Computed values

| Crystal | System | Functional | Remark | Electronic energy of reaction [eV] | Gibbs free energy of reaction at 200 °C and 1 bar partial pressure of each gas [eV] | Gibbs free energy of reaction at 300 °C and 1 bar partial pressure of each gas [eV] | Gibbs free energy of reaction at 400 °C and 1 bar partial pressure of each gas [eV] |
|---|---|---|---|---|---|---|---|
| reaction Ir(cod)Cp(g) + 33/2 O2(g) → Ir(s) + 13 CO2(g) + 3/2 H2(g) + 7 H2O(g) | cod: 1,5-cyclooctadiene | r²SCAN+rVV10//rev-vdW-DF2 | this method missed its lab check, putting depositions too far uphill | -67.80 | -70.16 | -70.68 | -71.21 |
| reaction 1/3 [CuI]3(g) + SiH(CH3)3(g) → Cu(s) + SiI(CH3)3(g) + 1/2 H2(g) | - | r²SCAN+rVV10//rev-vdW-DF2 | this method missed its lab check, putting depositions too far uphill | -0.93 | -0.91 | -0.90 | -0.90 |
| reaction Ti(CH3)2Cp2(g) + 31/3 SiH2Cl2(g) → TiSi2(s) + 25/3 SiCl2(g) + 6 C2H4(g) + 13/3 H2(g) + 4 HCl(g) | - | rev-vdW-DF2 | this method missed its lab check, putting depositions too far uphill | 15.37 | 7.01 | 5.35 | 3.69 |
| the reaction Ru(hfac)2(CO)2(g) + CH3CH2OH(g) → Ru(s) + 2 Hhfac(g) + CH3CHO(g) + 2 CO(g) | Hhfac: hexafluoroacetylacetone (enol), hfac: hexafluoroacetylacetonate | RPBE//rev-vdW-DF2 | this method missed its lab check, putting depositions too far uphill | 2.14 | -0.63 | -1.15 | -1.66 |
| the reaction 5 MoH2Cp2(g) + 3 SiCl4(g) + 11 H2(g) → Mo5Si3(s) + 5 CpH(g) + 15/2 C2H4(g) + 5 C2H2(g) + 12 HCl(g) | - | optB88-vdW//rev-vdW-DF2 | this method missed its lab check, putting depositions too far uphill | 17.26 | 8.16 | 6.11 | 4.12 |
| reaction MoO2Cl2(g) + 5/3 BH3(g) → Mo(s) + 2/3 BCl3(g) + BH2OH(g) + H2O(g) | - | rev-vdW-DF2 | this method missed its lab check, putting depositions too far uphill | -2.54 | -2.22 | -2.21 | -2.19 |
| reaction Rh(MeCp)(chd)(g) + 12 O2(g) → Rh(s) + 12 CO2(g) + 15/2 H2(g) | chd: 1,3-cyclohexadiene | optB88-vdW//rev-vdW-DF2 | this method missed its lab check, putting depositions too far uphill | -47.87 | -52.35 | -53.07 | -53.82 |
| reaction Co(acac)3(g) + 2 SiH4(g) → CoSi2(s) + 9/2 C2H2(g) + 6 CO(g) + 10 H2(g) | acac: acetylacetonate | r²SCAN+rVV10//rev-vdW-DF2 | this method missed its lab check, putting depositions too far uphill | 21.21 | 6.98 | 4.48 | 1.97 |
| reaction Ni(acac)2(g) + 6 HCOOH(g) → Ni(s) + 16 CO(g) + 13 H2(g) | acac: acetylacetonate | r²SCAN+rVV10//rev-vdW-DF2 | this method missed its lab check, putting depositions too far uphill | 23.20 | 5.00 | 1.94 | -1.14 |
| reaction Hf(CH3)2Cp2(g) + 3 H2(g) + 2 SiH4(g) → HfSi2(s) + 9/2 C2H4(g) + 3 CH4(g) | - | optB88-vdW//rev-vdW-DF2 | this method missed its lab check, putting depositions too far uphill | -2.16 | -2.70 | -2.99 | -3.26 |
| reaction 9 Cu(hfac)(vtms)(g) + 67 [Al(CH3)2Cl]2(g) + 117/2 H2(g) → Cu9Al4(s) + 63 AlH(CH3)2(g) + 67 Al(CH3)Cl2(g) + 9 vtms(g) + 18 C2H2(g) + 18 CO(g) + 66 CH3(g) + 54 HF(g) | hfac: hexafluoroacetylacetonate, vtms: vinyltrimethylsilane, SiC5H12 | RPBE//rev-vdW-DF2 | this method missed its lab check, putting depositions too far uphill | 229.66 | 83.10 | 55.32 | 27.82 |
| the reaction Co(acac)2(g) + 1.269 Al(CH3)3(g) → Co(s) + 1.269 Al(acac)(CH3)2(g) + 0.6538 CHCCHCO(g) + 0.4038 CO2(g) + 1.904 CH4(g) | acac: acetylacetonate | rev-vdW-DF2 | this method missed its lab check, putting depositions too far uphill | -1.59 | -3.01 | -3.28 | -3.55 |